compound & symmetry & functional & result & experiment \\
\hline
Nb$_{6}$FeBi$_{2}$ & P$\bar{6}$2m & r2SCAN & crystal density 10.05 g/cm³; ⟨d$_{NN}$⟩ 2.705 Å; a-axis lattice constant 7.524 Å; unit-cell parameter c 3.474 Å; first-shell ⟨d⟩ at the Nb site 3.026 Å & - \\
Hf$_{5}$Si$_{3}$ & P6$_{3}$/mcm & r2SCAN & crystal density 11.09 g/cm³; ⟨d$_{NN}$⟩ 2.705 Å; a-axis lattice constant 7.851 Å; unit-cell parameter c 5.479 Å; first-shell ⟨d⟩ at the Hf site 3.069 Å & density = 10.8 g/cm³ (D8_8 hexagonal, calculated from lattice constants), a = 7.89, c = 5.55 Å (Mn5Si3 type) \\
RhGa$_{2}$O$_{6}$ & Pnnm & r2SCAN & crystal density 5.881 g/cm³; ⟨d$_{NN}$⟩ 1.922 Å; a-axis lattice constant 4.473 Å; lattice constant b 5.090 Å; unit-cell parameter c 8.392 Å; avg. NN distance at the Rh site (6 neighbors) 1.925 Å & - \\
InYTe$_{2}$ & P4/mmm & r2SCAN & crystal density 6.268 g/cm³; ⟨d$_{NN}$⟩ 3.337 Å; a-axis lattice constant 3.872 Å; unit-cell parameter c 8.111 Å; avg. NN distance at the Te site (7 neighbors) 3.388 Å & - \\
MgC$_{2}$ & C2/m & HSE06 & crystal density 2.218 g/cm³; ⟨d$_{NN}$⟩ 1.566 Å; a-axis lattice constant 6.579 Å; lattice constant b 3.431 Å; unit-cell parameter c 6.654 Å; lattice parameter β (conventional cell) 105.6 deg & MgC2 (tetragonal, P42/mnm): density = 2.07 g/cm³ \\
NiFeSb$_{2}$O$_{8}$ & Cmmm & r2SCAN & crystal density 6.329 g/cm³; ⟨d$_{NN}$⟩ 1.941 Å; a-axis lattice constant 6.340 Å; lattice constant b 6.539 Å; unit-cell parameter c 6.151 Å; avg. NN distance at the Fe site (6 neighbors) 1.914 Å & - \\
Rb$_{2}$LiI$_{3}$Br$_{6}$ & C2/m & HSE06 & crystal density 3.311 g/cm³; ⟨d$_{NN}$⟩ 2.747 Å; a-axis lattice constant 18.49 Å; lattice constant b 7.620 Å; unit-cell parameter c 7.750 Å; lattice parameter β (conventional cell) 107.5 deg & - \\
FrInCu$_{2}$S$_{2}$ & C2/m & PBEsol & crystal density 5.031 g/cm³; ⟨d$_{NN}$⟩ 2.509 Å; a-axis lattice constant 9.899 Å; lattice constant b 5.053 Å; unit-cell parameter c 7.534 Å; lattice parameter β (conventional cell) 112.1 deg & - \\
Hf$_{4}$CoNi$_{3}$Si$_{4}$ & Pm & r2SCAN & crystal density 10.25 g/cm³; ⟨d$_{NN}$⟩ 2.444 Å; a-axis lattice constant 6.388 Å; lattice constant b 3.767 Å; unit-cell parameter c 7.147 Å; lattice parameter β (conventional cell) 90.15 deg & - \\
Sn$_{3}$S$_{2}$Se$_{4}$ & P3m1 & r2SCAN+D3(BJ) & crystal density 5.399 g/cm³; ⟨d$_{NN}$⟩ 2.656 Å; a-axis lattice constant 3.771 Å; unit-cell parameter c 18.39 Å & - \\
Nb$_{3}$Co$_{2}$PdSi$_{3}$ & P3m1 & r2SCAN & crystal density 6.834 g/cm³; ⟨d$_{NN}$⟩ 2.453 Å; a-axis lattice constant 3.916 Å; unit-cell parameter c 10.75 Å; avg. NN distance at the Pd site (8 neighbors) 2.572 Å & - \\
HfZr5N6 & P-62m & r2SCAN & crystal density 7.565 g/cm³; ⟨d$_{NN}$⟩ 2.201 Å; a-axis lattice constant 5.467 Å; unit-cell parameter c 6.095 Å; avg. NN distance at the N site (5 neighbors) 2.246 Å & - \\